Computed values

## Al8ScEu (space group C2/m, No. 12), -0.75% uniaxial strain along [010]
DFT-LDA results
longest distance from Eu to its first shell of neighbours: 3.615 Å
mean transverse strain: 0.296 %